| compound | space group | theory | result |
|---|---|---|---|
| Nb3Se4 | P6_3/m, #176 | r2SCAN | elongation of the equilibrium shape 1.26; flatness of the equilibrium shape 1; share of the equilibrium shape on its main form of face 57 %; mean surface energy of the equilibrium shape 0.67 J/m²; formation energy of a 5 nm particle -0.908 eV per atom; sphericity of the equilibrium shape 0.93 |
| pyrochlore Hf2La2O7 | - | r2SCAN | elongation of the equilibrium shape 1; flatness of the equilibrium shape 1; share of the equilibrium shape on its main form of face 100 %; mean surface energy of the equilibrium shape 1.33 J/m²; formation energy of a 5 nm particle -3.695 eV per atom; sphericity of the equilibrium shape 0.927 |
| Ti2SiN | P6_3/mmc, #194 | r2SCAN | elongation of the equilibrium shape 1.51; flatness of the equilibrium shape 1; share of the equilibrium shape on its main form of face 53.7 %; mean surface energy of the equilibrium shape 1.90 J/m²; formation energy of a 5 nm particle -1.124 eV per atom; sphericity of the equilibrium shape 0.92 |
| TaTiN2 | P4/mmm, #123 | r2SCAN | elongation of the equilibrium shape 1.1; flatness of the equilibrium shape 1; share of the equilibrium shape on its main form of face 69 %; mean surface energy of the equilibrium shape 1.386 J/m²; formation energy of a 5 nm particle -1.367 eV per atom; sphericity of the equilibrium shape 0.81 |
| Sc3As2Se | Immm | r2SCAN+rVV10 | elongation of the equilibrium shape 1; flatness of the equilibrium shape 1.008; mean surface energy of the equilibrium shape 0.86 J/m²; formation energy of a 5 nm particle -1.588 eV per atom; sphericity of the equilibrium shape 0.81 |
| In4Se3 | Pnnm, #58 | r2SCAN+rVV10 | elongation of the equilibrium shape 1.241; flatness of the equilibrium shape 1.11; share of the equilibrium shape on its main form of face 23 %; mean surface energy of the equilibrium shape 0.48 J/m²; formation energy of a 5 nm particle -0.445 eV per atom; sphericity of the equilibrium shape 0.93 |
| Ni15O16 | C2/m, #12 | r2SCAN | elongation of the equilibrium shape 1; flatness of the equilibrium shape 1.02; mean surface energy of the equilibrium shape 1.033 J/m²; formation energy of a 5 nm particle -1.046 eV per atom; sphericity of the equilibrium shape 0.81 |
| Y2CuTe | Cmcm | r2SCAN+rVV10 | elongation of the equilibrium shape 1.06; flatness of the equilibrium shape 2.142; share of the equilibrium shape on its main form of face 51 %; mean surface energy of the equilibrium shape 0.66 J/m²; formation energy of a 5 nm particle -0.715 eV per atom; sphericity of the equilibrium shape 0.78 |
| Zr3NiP2 | Pnma | r2SCAN | elongation of the equilibrium shape 1.04; flatness of the equilibrium shape 1.07; share of the equilibrium shape on its main form of face 33 %; mean surface energy of the equilibrium shape 1.823 J/m²; formation energy of a 5 nm particle -0.999 eV per atom; sphericity of the equilibrium shape 0.94 |
| ReNi2 | Immm | r2SCAN | elongation of the equilibrium shape 1.001; flatness of the equilibrium shape 1.02; mean surface energy of the equilibrium shape 2.75 J/m²; formation energy of a 5 nm particle 0.269 eV per atom; sphericity of the equilibrium shape 0.93 |
| Ga2Co3Mn3 | Pmmm, #47 | r2SCAN | elongation of the equilibrium shape 1.02; flatness of the equilibrium shape 1.05; mean surface energy of the equilibrium shape 1.757 J/m²; formation energy of a 5 nm particle -0.028 eV per atom; sphericity of the equilibrium shape 0.93 |
| GaMnNi2 | I4/mmm, #139 | r2SCAN | elongation of the equilibrium shape 1; flatness of the equilibrium shape 1.04; mean surface energy of the equilibrium shape 1.75 J/m²; formation energy of a 5 nm particle -0.219 eV per atom; sphericity of the equilibrium shape 0.92 |